Relaxed structures from a DFT study of interstitial O near the interface of SiO2 on the polar faces of 4H-SiC

They can include metastable forms and reference structures, such as a clean host or a free molecule. Learned potentials proposed many of the starting structures, and made any amorphous part.

A periodic cell (C182H16O127Si240, charge -1, net moment 1 μB), relaxed in HSE06:
565
Lattice="10.6704 11.089 0 -11.524 11.089 0 -0.8096 0.6209 25.9901" pbc="T T T"
C 4.059 4.633 0.516
C 3.63 15.722 0.513
C 3.166 7.624 0.639
C 2.739 18.713 0.637
C 0.969 5.3 0.734
C -4.944 6.862 0.712
C 6.153 6.862 0.716
C -2.827 9.032 0.711
C 8.271 9.031 0.712
C -3.56 12.137 0.746
C 7.536 12.135 0.744
C -6.587 12.722 0.658
C 4.507 12.722 0.659
C 0.541 16.389 0.737
C 1.888 2.381 0.773
C -1.083 3.052 0.803
C -1.914 6.068 0.815
C 0.181 8.29 0.816
C -5.792 9.817 0.791
C 5.304 9.816 0.793
C -8.779 10.561 0.773
C 2.317 10.561 0.774
C -0.673 11.202 0.783
C 10.424 11.202 0.78
C 1.458 13.47 0.775
C -1.511 14.142 0.808
C -4.492 14.98 0.793
C 6.604 14.979 0.788
C -2.34 17.157 0.819
C -0.246 19.378 0.817
Si 2.751 5.851 1.183
Si -7.895 13.985 1.245
Si 3.199 13.987 1.245
Si 2.323 16.94 1.184
Si -6.223 8.086 1.341
Si 4.874 8.085 1.345
Si -4.064 10.328 1.284
Si 7.032 10.326 1.284
Si -5.789 16.218 1.307
Si 5.307 16.218 1.302
Si 0.608 3.579 1.398
Si -2.361 4.32 1.4
Si -0.227 6.585 1.446
Si -3.246 7.322 1.356
Si 1.893 8.819 1.356
Si -1.118 9.5 1.389
Si -7.062 11.043 1.373
Si 4.033 11.043 1.373
Si -10.065 11.751 1.394
Si 1.031 11.751 1.396
Si -4.927 13.265 1.366
Si 6.169 13.265 1.362
Si 0.179 14.669 1.402
Si -2.788 15.41 1.406
Si -3.672 18.41 1.361
Si 1.467 19.907 1.356
Si -1.544 20.588 1.388
Si -1.892 12.455 1.514
Si 9.205 12.454 1.51
Si -0.654 17.673 1.451
C 2.752 5.842 3.132
C 2.322 16.931 3.133
C -3.223 7.319 3.236
C -6.221 8.072 3.222
C 4.877 8.071 3.226
C 1.905 8.805 3.24
C -4.064 10.314 3.2
C 7.033 10.312 3.199
C -7.061 11.036 3.249
C 4.035 11.036 3.248
C -4.929 13.241 3.248
C 6.166 13.24 3.244
C -7.902 13.987 3.17
C 3.192 13.987 3.17
C -5.796 16.2 3.205
C 5.299 16.2 3.2
C -3.649 18.407 3.242
C 1.478 19.893 3.24
C 0.62 3.608 3.271
C -2.362 4.357 3.269
C -0.221 6.571 3.296
C -1.099 9.521 3.267
C -10.055 11.757 3.269
C 1.041 11.757 3.271
C -1.922 12.477 3.345
C 9.175 12.477 3.341
C 0.191 14.698 3.276
C -2.789 15.446 3.276
C -0.65 17.659 3.301
C -1.526 20.609 3.267
Si 2.343 4.125 3.828
Si 4.449 6.34 3.834
Si -4.507 8.572 3.839
Si 6.592 8.57 3.845
Si 4.881 14.476 3.849
Si 1.913 15.214 3.832
Si 4.019 17.43 3.828
Si 0.211 1.895 3.927
Si -0.652 4.843 3.897
Si -3.662 5.595 3.857
Si 1.498 7.071 3.857
Si -1.517 7.803 3.892
Si -7.491 9.307 3.871
Si 3.607 9.307 3.872
Si 0.618 10.025 3.887
Si -2.372 10.751 3.908
Si 8.725 10.75 3.905
Si -5.353 11.52 3.871
Si 5.743 11.518 3.867
Si -8.338 12.268 3.863
Si 2.758 12.268 3.863
Si -0.217 12.985 3.933
Si -3.226 13.723 3.903
Si 7.87 13.722 3.895
Si -6.214 14.477 3.854
Si -1.08 15.933 3.906
Si -4.087 16.684 3.866
Si 1.068 18.16 3.861
Si -1.944 18.892 3.898
Si 0.192 21.115 3.886
C 2.345 4.125 5.736
C -3.658 5.595 5.745
C 4.457 6.341 5.736
C 1.496 7.071 5.749
C -4.508 8.565 5.734
C 6.593 8.563 5.742
C 4.883 14.469 5.745
C 1.913 15.213 5.741
C 4.024 17.432 5.728
C 0.201 1.897 5.796
C -0.654 4.848 5.771
C -1.513 7.804 5.768
C -7.49 9.304 5.76
C 3.609 9.303 5.762
C 0.623 10.028 5.776
C -2.373 10.756 5.785
C 8.723 10.755 5.779
C -5.353 11.509 5.76
C 5.743 11.506 5.754
C -8.338 12.264 5.761
C 2.759 12.262 5.76
C -0.226 12.986 5.802
C -3.227 13.722 5.779
C 7.868 13.721 5.771
C -6.21 14.471 5.75
C -1.083 15.937 5.781
C -4.081 16.684 5.755
C 1.063 18.161 5.754
C -1.94 18.896 5.777
C 0.196 21.119 5.774
Si 0.642 3.629 6.382
Si -2.371 4.361 6.372
Si 2.766 5.842 6.388
Si -0.215 6.577 6.37
Si -3.234 7.326 6.361
Si -6.213 8.066 6.371
Si 4.887 8.066 6.376
Si 1.91 8.797 6.391
Si -1.087 9.528 6.397
Si -4.082 10.276 6.397
Si 7.015 10.278 6.397
Si -7.059 11.026 6.393
Si 4.038 11.026 6.393
Si -10.04 11.758 6.404
Si 1.058 11.758 6.405
Si -1.944 12.487 6.398
Si 9.152 12.485 6.385
Si -4.937 13.23 6.391
Si 6.157 13.226 6.378
Si -7.909 13.983 6.392
Si 3.184 13.981 6.392
Si 0.209 14.716 6.395
Si -2.797 15.449 6.389
Si -5.79 16.197 6.375
Si 5.3 16.2 6.361
Si 2.334 16.932 6.388
Si -0.647 17.665 6.386
Si -3.656 18.413 6.377
Si 1.481 19.887 6.39
Si -1.512 20.622 6.398
C -2.366 4.358 8.245
C -0.208 6.579 8.241
C -3.236 7.331 8.232
C 5.298 16.201 8.24
C 0.648 3.629 8.255
C 2.766 5.84 8.282
C -6.212 8.063 8.261
C 4.89 8.065 8.266
C -9.189 8.798 8.273
C 1.911 8.796 8.276
C -1.084 9.529 8.272
C -4.084 10.276 8.28
C 7.015 10.283 8.281
C -7.061 11.022 8.282
C 4.037 11.022 8.284
C -10.041 11.763 8.287
C 1.059 11.76 8.286
C -1.944 12.484 8.267
C 9.15 12.483 8.252
C -4.941 13.222 8.271
C 6.153 13.217 8.257
C -7.907 13.978 8.286
C 3.184 13.974 8.287
C 0.211 14.716 8.27
C -2.793 15.444 8.26
C -5.788 16.197 8.258
C 2.331 16.93 8.279
C -0.646 17.669 8.261
C -3.655 18.417 8.252
C -1.51 20.63 8.273
Si -1.054 3.108 8.845
Si -1.932 6.115 8.82
Si 6.564 14.948 8.833
Si 1.058 5.346 8.91
Si -4.934 6.831 8.886
Si -7.909 7.565 8.915
Si 3.193 7.566 8.918
Si 0.202 8.298 8.896
Si -2.8 9.044 8.898
Si -5.789 9.783 8.919
Si 5.311 9.785 8.922
Si -8.763 10.524 8.912
Si 2.335 10.523 8.914
Si -11.758 11.271 8.901
Si -0.656 11.258 8.895
Si -3.651 12.002 8.915
Si 7.448 12.01 8.912
Si -6.64 12.741 8.943
Si 4.454 12.742 8.941
Si -9.609 13.493 8.924
Si 1.478 13.492 8.934
Si -1.494 14.205 8.883
Si -4.516 14.949 8.875
Si -7.48 15.698 8.929
Si 3.606 15.697 8.919
Si 0.625 16.433 8.919
Si -2.366 17.183 8.864
Si -5.358 17.92 8.897
Si -0.229 19.394 8.896
Si -3.223 20.141 8.896
C -1.04 3.098 10.7
C -1.931 6.119 10.664
C -1.487 14.187 10.749
C -4.523 14.935 10.733
C 6.556 14.939 10.679
C -2.369 17.178 10.722
C 1.06 5.341 10.814
C -4.932 6.828 10.778
C -7.906 7.566 10.815
C 3.198 7.568 10.818
C 0.202 8.285 10.778
C -2.8 9.039 10.787
C -5.791 9.779 10.817
C 5.312 9.787 10.822
C -8.769 10.526 10.795
C 2.333 10.523 10.797
C -11.761 11.286 10.785
C -0.651 11.251 10.763
C -3.648 11.997 10.806
C 7.452 12.02 10.817
C -9.608 13.503 10.824
C 1.472 13.503 10.837
C -7.471 15.701 10.834
C 3.611 15.696 10.82
C 0.625 16.43 10.817
C -5.355 17.923 10.785
C -0.233 19.397 10.772
C -3.222 20.15 10.776
C -6.646 12.735 10.859
C 4.451 12.741 10.865
Si -2.363 4.355 11.084
Si -2.796 15.42 11.27
Si -1.508 1.433 11.444
Si -5.328 5.093 11.385
Si -0.252 6.556 11.39
Si -3.214 7.296 11.38
Si -9.202 8.802 11.41
Si 1.901 8.798 11.413
Si -1.076 9.53 11.38
Si -4.079 10.273 11.432
Si 7.023 10.288 11.431
Si -10.048 11.77 11.399
Si 1.044 11.76 11.404
Si -1.924 12.474 11.421
Si 6.177 13.257 11.447
Si -5.735 16.189 11.42
Si -0.677 17.663 11.386
Si -3.639 18.409 11.375
Si -1.508 20.645 11.381
Si 0.61 3.622 11.451
Si 2.773 5.844 11.455
Si -6.199 8.058 11.46
Si 4.905 8.062 11.466
Si -7.076 10.996 11.477
Si 4.022 10.999 11.48
Si -4.919 13.233 11.459
Si -7.912 13.991 11.504
Si 3.168 13.99 11.503
Si 0.163 14.719 11.488
Si 2.334 16.93 11.452
C -2.357 4.338 12.806
C -2.81 15.363 13.038
C -1.07 9.521 13.243
C -0.691 17.662 13.245
C -3.623 18.422 13.231
C -1.505 20.674 13.242
C -5.282 5.081 13.263
C -0.28 6.519 13.288
C -3.196 7.259 13.271
C -9.217 8.804 13.282
C 1.88 8.795 13.284
C -4.084 10.26 13.316
C 7.018 10.303 13.316
C -10.043 11.775 13.253
C 1.044 11.768 13.252
C -1.911 12.44 13.3
C -5.684 16.195 13.301
C -1.513 1.464 13.413
C 0.57 3.626 13.399
C 2.787 5.862 13.355
C -6.183 8.049 13.397
C 4.92 8.062 13.404
C -7.085 10.968 13.397
C 4.017 10.983 13.4
C -4.912 13.22 13.357
C 6.191 13.275 13.376
C 0.116 14.737 13.442
C 2.355 16.944 13.351
C -7.923 14.016 13.46
C 3.151 14.009 13.459
Si -0.9 4.787 13.833
Si -3.459 5.434 13.781
Si -1.498 7.797 13.834
Si -1.921 18.924 13.822
Si -2.742 2.884 13.862
Si -6.549 6.296 13.913
Si 4.557 6.302 13.928
Si 1.422 7.071 13.887
Si -4.436 8.517 13.948
Si 6.669 8.551 13.937
Si 0.615 10.045 13.872
Si -10.479 10.055 13.868
Si -2.357 10.74 13.886
Si 8.73 10.793 13.914
Si -3.137 13.739 13.948
Si -1.32 15.982 13.936
Si -3.856 16.639 13.864
Si 0.993 18.17 13.87
Si 0.227 1.877 13.979
Si 2.255 4.196 14.035
Si -7.546 9.213 14.027
Si 3.554 9.217 14.028
Si -5.365 11.505 13.962
Si 5.737 11.529 13.958
Si -8.356 12.241 13.951
Si 2.72 12.233 13.959
Si -0.243 12.961 13.98
Si -6.133 14.499 13.959
Si 4.914 14.506 13.956
Si 1.809 15.281 14.043
C -2.376 4.404 15.121
H 1.258 7.145 15.334
C -2.59 16.467 15.268
H 0.827 18.227 15.318
O -1.939 19.129 15.446
O -6.314 6.163 15.543
O -1.563 7.92 15.464
O -10.428 10.22 15.513
O 0.665 10.2 15.517
O -2.352 10.486 15.518
O 8.72 10.557 15.55
O -2.772 13.916 15.457
O 0.418 1.66 15.64
O 1.977 4.488 15.649
O 4.772 6.164 15.559
O -4.109 8.545 15.577
O 7.007 8.578 15.567
O -7.774 8.932 15.647
O 3.319 8.935 15.645
O -5.491 11.526 15.58
O 5.633 11.551 15.576
O -8.581 12.124 15.578
O 2.515 12.101 15.587
O 0 12.728 15.615
O -6.005 14.717 15.59
O 5.071 14.722 15.587
O 1.579 15.569 15.659
Si -2.611 8.993 16.102
Si -3.03 20.128 16.107
H -2.393 4.445 16.206
Si -10.001 11.637 16.204
Si 1.075 11.631 16.203
H -2.563 16.63 16.334
Si -6.343 15.997 16.513
Si 4.744 16.008 16.513
H -1.481 12.892 16.839
H -0.72 1.763 17.07
Si 2.393 5.132 17.084
O 2.435 6.747 17.088
Si -8.045 8.239 17.102
Si 3.062 8.245 17.104
Si 5.775 11.856 17.14
Si 1.958 16.227 17.091
O 1.977 17.841 17.076
Si -5.415 11.82 17.153
O 7.004 12.881 17.333
O -7.659 15.64 17.387
O 3.444 15.68 17.413
O -4.296 12.892 17.493
O -4.837 5.274 17.647
O -2.362 8.942 17.674
O -6.795 12.475 17.73
O 4.443 12.569 17.739
O -5.284 16.384 17.662
O -2.786 20.039 17.677
O -6.603 8.144 17.812
O 4.517 8.2 17.794
O -5.117 10.376 17.844
O -9.893 11.496 17.806
O 1.207 11.488 17.806
O -1.632 12.641 17.765
O -1.094 1.559 17.936
O 6.043 10.424 17.859
O -9.034 9.103 18.05
O 2.064 9.091 18.059
O 1.5 4.592 18.323
Si -2.985 13.27 18.331
O 1.067 15.689 18.327
Si 8.17 13.257 18.384
O -2.39 3.788 18.523
O -2.845 14.884 18.519
Si -5.561 9.045 18.639
Si 5.557 9.085 18.634
O -2.165 6.489 18.717
O -2.612 17.577 18.733
Si -2.728 7.998 18.924
Si -9.629 10.328 18.924
Si 1.461 10.321 18.922
Si -3.155 19.091 18.928
O -4.338 8.068 19.034
O 6.762 8.096 19.043
Si -7.022 13.28 19.121
Si 4.1 13.318 19.137
Si -5.244 5.046 19.239
Si -5.687 16.105 19.242
O -8.576 13.681 19.306
O 2.538 13.698 19.274
O -6.087 14.55 19.371
O 5.026 14.585 19.419
Si -2.425 5.085 19.492
Si -2.875 16.159 19.494
Si 1.433 14.805 19.644
Si 1.86 3.717 19.651
H -6.288 5.95 19.709
O 0.058 10.019 19.653
H -6.743 16.991 19.728
O -0.364 21.121 19.654
O -3.276 12.565 19.774
O 7.747 12.552 19.779
O -6.259 9.527 20.002
O 4.848 9.57 19.988
O -3.903 5.235 20.129
O -8.595 10.661 20.148
O 2.494 10.664 20.148
O -4.354 16.307 20.14
O 0.494 3.032 20.186
O 0.074 14.113 20.184
O -2.074 8.615 20.252
O -6.567 12.242 20.267
O 4.511 12.264 20.28
O -2.492 19.708 20.251
O -1.345 4.87 20.667
Si -7.045 10.76 20.66
Si 4.039 10.777 20.662
O -1.783 15.947 20.665
Si -1.017 9.695 20.811
Si -1.44 20.789 20.81
O 2.417 4.657 20.878
O 1.995 15.745 20.872
Si -0.539 3.615 21.298
O -1.84 10.981 21.337
O 9.25 10.99 21.319
Si -2.834 12.264 21.274
Si 8.241 12.26 21.28
Si -0.965 14.7 21.294
O -1.574 2.473 21.744
O 1.055 6.698 21.77
O -1.977 13.553 21.773
O 0.629 17.793 21.764
O -0.248 9.006 22.063
O -0.676 20.103 22.066
Si 1.647 5.244 22.18
O -6.581 10.69 22.214
O 4.503 10.694 22.215
O -4.172 12.03 22.192
O 6.915 12.026 22.202
Si 1.221 16.337 22.172
O 0.399 4.224 22.493
O -0.025 15.32 22.484
Si 0.193 7.637 22.764
Si -0.234 18.728 22.762
Si -5.468 11.535 23.05
Si 5.616 11.529 23.06
O -1.123 6.791 23.227
O -1.549 17.884 23.228
O 2.529 5.489 23.517
O 2.105 16.583 23.508
O -6.295 12.661 23.838
O 4.798 12.659 23.848
O 1.144 7.926 24.05
O 0.717 19.016 24.047
O -2.265 4.462 24.13
O -2.692 15.554 24.135
O -7.403 14.789 24.245
O 3.691 14.79 24.244
O -1.337 2.034 24.341
O -6.027 5.997 24.325
O -7.167 8.186 24.287
O 3.932 8.187 24.289
O -4.426 8.251 24.306
O 6.162 10.649 24.288
O -4.929 10.657 24.286
O -6.454 17.085 24.328
O -4.851 19.336 24.307
O -8.717 10.119 24.354
O 2.38 10.119 24.355
O -2.386 10.381 24.364
O -11.097 11.251 24.356
O -0.001 11.25 24.357
O -8.892 12.672 24.386
O 2.201 12.673 24.386
O -1.76 13.127 24.353
O -2.816 21.471 24.361
Si -1.504 5.877 24.494
Si -1.93 16.968 24.495
Si -7.848 16.262 24.619
Si 3.248 16.264 24.614
Si -5.784 7.517 24.837
Si 5.313 7.516 24.84
Si -8.662 8.565 24.779
Si 2.436 8.565 24.78
Si -3.787 9.682 24.846
Si 7.31 9.677 24.848
Si -7.437 13.291 24.762
Si 3.653 13.294 24.765
Si -9.597 11.325 24.923
Si 1.498 11.325 24.924
Si -1.465 11.632 24.912
Si 9.632 11.63 24.909
Si -2.298 3.122 25.071
Si -2.725 14.215 25.075
O -0.097 5.667 25.314
O -0.524 16.757 25.316
O -2.541 6.764 25.374
O -4.076 13.236 25.362
O 7.023 13.232 25.359
O -2.966 17.856 25.378
H 0.997 3.01 25.669
H -0.648 8.867 25.712
H 4.465 10.447 25.691
H -6.629 10.45 25.689
H 0.564 14.1 25.672
H -5.271 15.588 25.689
H 5.824 15.587 25.684
H -1.075 19.951 25.714
